{"compound": "AlB2PAs2", "space_group": "No. 44", "method": "GGA-PBEsol", "frequency of the lowest Γ-point optical mode (negative values denote imaginary frequencies) [1/cm]": 141.1}
{"compound": "MgNi2P2", "space_group": "No. 139", "method": "MACE-MPA-0 (machine-learned potential)", "frequency of the lowest Γ-point optical mode (negative values denote imaginary frequencies) [1/cm]": 88.70}
{"compound": "NbAu4", "space_group": "I4/m", "method": "GGA-PBEsol", "frequency of the lowest Γ-point optical mode (negative values denote imaginary frequencies) [1/cm]": 82.62}
{"compound": "W7Mo5", "space_group": "No. 12", "method": "GGA-PBEsol", "frequency of the lowest Γ-point optical mode (negative values denote imaginary frequencies) [1/cm]": 101.2}